DFT results

We ran HSE06 hybrid DFT on substitutional F on the O site (F_O) (4-fold site) in magnesium pyrovanadate (#12) (1 in 21) and found that its lattice parameter a is 6.366 angstrom, its b is 8.621 angstrom, its c lattice constant is 4.965 angstrom, its mean distance between the dopant and the closest atom is 1.954 angstrom and its atomic volume change ΔΩ/Ω_0 is 0.544 %.
When substitutional Al on the In site (AlIn) in YCo2In (#51) (1 in 8) is calculated with r2SCAN meta-GGA, the lattice parameter a is 4.960 angstrom, the b is 4.019 angstrom, the c lattice constant is 7.211 angstrom, the average distance from the dopant site to its 4 nearest neighbors is 2.608 angstrom and the atomic volume change ΔΩ/Ω_0 is -1.000 %.
When Ca2MgPt4Al3 (#115) is calculated with r2SCAN meta-GGA, the lattice parameter a is 4.175 angstrom and the c lattice constant is 10.82 angstrom.
When substitutional As on the Sn site (AsSn) in Rh6SnSb (#225) (1 in 4) is calculated with r2SCAN meta-GGA, the lattice parameter a is 7.827 angstrom, the average distance from the dopant site to its 12 nearest neighbors is 2.734 angstrom and the atomic volume change ΔΩ/Ω_0 is -0.889 %.
When substitutional Si on the Ge site (SiGe) in Bi2Ge3O9 (#176) (1 in 6) is calculated with r2SCAN meta-GGA, the lattice parameter a is 6.973 angstrom, the c lattice constant is 9.836 angstrom, the average distance from the dopant site to its 4 nearest neighbors is 1.630 angstrom and the atomic volume change ΔΩ/Ω_0 is -1.393 %.
We ran DFT (PBEsol) on Y2CdSe4 (#141) and found that its lattice parameter a is 8.215 angstrom and its c lattice constant is 11.60 angstrom.
We ran r²SCAN+rVV10 on substitutional Ir on the Hg site (IrHg) in cinnabar (mercury sulfide) (1 in 12) and found that its lattice parameter a is 4.104 angstrom, its c lattice constant is 9.516 angstrom, its average distance from the dopant site to its 2 nearest neighbors is 2.298 angstrom and its atomic volume change ΔΩ/Ω_0 is -2.870 %.
When substitutional La on the Y site (LaY) in ThSi2-type yttrium disilicide (1 in 10) is calculated with r2SCAN meta-GGA, the lattice parameter a is 4.033 angstrom, the c lattice constant is 14.33 angstrom, the average distance from the dopant site to its 12 nearest neighbors is 3.139 angstrom and the atomic volume change ΔΩ/Ω_0 is 1.315 %.
We ran r2SCAN meta-GGA on Al substituting for Ga (site 2 of 2) in In2GaN3 (R3) (1 in 8) and found that its lattice parameter a is 5.919 angstrom, its c lattice constant is 16.66 angstrom, its average distance from the dopant site to its 4 nearest neighbors is 1.935 angstrom and its atomic volume change ΔΩ/Ω_0 is -0.354 %.
We ran r2SCAN meta-GGA on ReB2-type ruthenium diboride (#194) and found that its lattice parameter a is 2.916 angstrom, its c lattice constant is 7.240 angstrom, its theoretical density is 7.642 g cm⁻³, its average distance from each atom to its closest neighbor is 1.962 angstrom and its shortest interatomic distance is 1.848 angstrom. In the lab, RuB2 (Pmmn) shows a density of 7.567 g/cm³ (X-ray).
When AuSnBi (#156) is calculated with r2SCAN meta-GGA, the lattice parameter a is 4.282 angstrom and the c lattice constant is 5.121 angstrom.
When In substituting for Al in Ga3AlP2As2 (Amm2) (1 in 4) is calculated with r2SCAN meta-GGA, the lattice parameter a is 3.955 angstrom, the b is 7.900 angstrom, the c lattice constant is 11.18 angstrom, the average distance from the dopant site to its 4 nearest neighbors is 2.550 angstrom and the atomic volume change ΔΩ/Ω_0 is 1.440 %.
When a (100)-cut slab of Ti2Pd2In (about 11 Å thick (on the ordered crystal's own axes)) is calculated with DFT (PBEsol), the lattice parameter a is 3.098 angstrom, the b is 7.316 angstrom, the average distance from each atom to its closest neighbor is 2.642 angstrom and the thickness between the outermost atoms is 9.242 angstrom.
When substitutional As on the N site (AsN) (site 2 of 3) in In4N3P (#6) (1 in 12) is calculated with r2SCAN meta-GGA, the lattice parameter a is 6.116 angstrom, the b is 3.733 angstrom, the c lattice constant is 6.485 angstrom, the average distance from the dopant site to its 4 nearest neighbors is 2.538 angstrom and the atomic volume change ΔΩ/Ω_0 is 3.999 %.
We ran r2SCAN meta-GGA on substitutional Sn on the Ga site (SnGa) (site 1 of 2) in CaGa4O7 (#15) (1 in 8) and found that its lattice parameter a is 13.60 angstrom, its b is 9.354 angstrom, its c lattice constant is 5.626 angstrom, its average distance from the dopant site to its 4 nearest neighbors is 2.067 angstrom and its atomic volume change ΔΩ/Ω_0 is 4.533 %.
We ran DFT (PBEsol) on substitutional Gd on the Th site (GdTh) in ThRh4B4 (#137) (1 in 4) and found that its lattice parameter a is 5.322 angstrom, its c lattice constant is 7.468 angstrom, its average distance from the dopant site to its 24 nearest neighbors is 3.074 angstrom and its atomic volume change ΔΩ/Ω_0 is -0.706 %.
When MgAl10O16 (#160) is calculated with r2SCAN meta-GGA, the lattice parameter a is 5.656 angstrom and the c lattice constant is 27.09 angstrom.
When substitutional B on the C site (BC) (site 1 of 3) in Zr6C5O (#12) (1 in 20) is calculated with r2SCAN meta-GGA, the lattice parameter a is 5.761 angstrom, the b is 9.969 angstrom, the c lattice constant is 5.758 angstrom, the average distance from the dopant site to its 6 nearest neighbors is 2.363 angstrom and the atomic volume change ΔΩ/Ω_0 is 0.470 %.
When substitutional Cl on the S site (ClS) in Sc5Sb3S (#162) (1 in 6) is calculated with r2SCAN meta-GGA, the lattice parameter a is 8.466 angstrom, the c lattice constant is 6.179 angstrom, the average distance from the dopant site to its 6 nearest neighbors is 2.722 angstrom and the atomic volume change ΔΩ/Ω_0 is 0.065 %.
We ran r2SCAN meta-GGA on substitutional Sc on the Co site (ScCo) in Co2ZrSi2 (#139) (1 in 10) and found that its lattice parameter a is 3.757 angstrom, its c lattice constant is 9.809 angstrom, its average distance from the dopant site to its 4 nearest neighbors is 2.467 angstrom and its atomic volume change ΔΩ/Ω_0 is 4.265 %.
We ran r2SCAN meta-GGA on TiAu4 (#87) and found that its lattice parameter a is 6.551 angstrom, its c lattice constant is 3.951 angstrom, its theoretical density is 16.36 g cm⁻³, its average distance from each atom to its closest neighbor is 2.805 angstrom and its average distance from Ti to its 12 nearest neighbors is 2.866 angstrom. When TiAu4 (I4/m) is measured, a = 6.485, c = 4.002 Å (tI10).
When substitutional Pb on the In site (PbIn) (next to 4 As) in In6PAs3Sb2 (#115) (1 in 12) is calculated with r2SCAN meta-GGA, the lattice parameter a is 4.431 angstrom, the c lattice constant is 18.79 angstrom, the average distance from the dopant site to its 4 nearest neighbors is 2.808 angstrom and the atomic volume change ΔΩ/Ω_0 is 1.918 %.
We ran r²SCAN+D3(BJ) on Sb2AsS2 (#12) and found that its lattice parameter a is 10.87 angstrom, its b is 3.945 angstrom and its c lattice constant is 12.53 angstrom.
We ran r2SCAN meta-GGA on Ga2Al3BAs6 (#6) and found that its lattice parameter a is 6.787 angstrom, its b is 3.908 angstrom and its c lattice constant is 9.609 angstrom.
We ran r2SCAN meta-GGA on substitutional Ta on the Zr site (TaZr) in Zr2IrNi3Si4 (#115) (1 in 8) and found that its lattice parameter a is 3.773 angstrom, its c lattice constant is 9.719 angstrom and its atomic volume change ΔΩ/Ω_0 is -0.814 %.
We ran r2SCAN meta-GGA on a two-dimensional crystal of NbWS3Se and found that its lattice parameter a is 3.311 angstrom, its b is 5.740 angstrom and its thickness between the outermost atoms is 3.245 angstrom.
We ran r2SCAN meta-GGA on substitutional Pb on the Sc site (Pb_Sc) in zircon scandium vanadate (12.5% Pb) and found that its lattice parameter a is 6.831 angstrom, its c lattice constant is 6.164 angstrom, its average distance from the dopant site to its 8 nearest neighbors is 2.391 angstrom and its atomic volume change ΔΩ/Ω_0 is 2.284 %.
We ran r2SCAN meta-GGA on substitutional Se on the S site (SeS) (site 2 of 3) in Sc5GeS5 (#12) (1 in 20) and found that its lattice parameter a is 11.79 angstrom, its b is 5.271 angstrom, its c lattice constant is 7.445 angstrom, its average distance from the dopant site to its 5 nearest neighbors is 2.695 angstrom and its atomic volume change ΔΩ/Ω_0 is 0.573 %.
We ran r2SCAN meta-GGA on Zr2Co3Si4 (#64) and found that its lattice parameter a is 5.177 angstrom, its b is 13.66 angstrom, its c lattice constant is 6.762 angstrom, its theoretical density is 6.548 g cm⁻³, its average distance from each atom to its closest neighbor is 2.406 angstrom and its shortest interatomic distance is 2.294 angstrom.
When SnSi2As4 (#111) is calculated with r2SCAN meta-GGA, the lattice parameter a is 5.405 angstrom and the c lattice constant is 5.718 angstrom.
We ran r2SCAN meta-GGA on La2IrAu3Al4 (#115) and found that its lattice parameter a is 4.384 angstrom and its c lattice constant is 10.52 angstrom.
We ran r2SCAN meta-GGA on substitutional Ru on the Cd site (RuCd) in zinc-blende cadmium selenide (#216) (1 in 16) and found that its lattice parameter a is 6.106 angstrom, its average distance from the dopant site to its 4 nearest neighbors is 2.468 angstrom and its atomic volume change ΔΩ/Ω_0 is -1.314 %.